Computed values

Q: What does PET-OMAD-S (machine-learned potential) give for W₂Nb (Cmcm, orthorhombic) ((100) in-plane biaxial strain of -2.4%)?
A: The volume is 15.9 Å³/atom.

Q: What does DFT (PBEsol) give for CsK4ClI4 (Immm)?
A: The volume is 42.6 Å³/atom.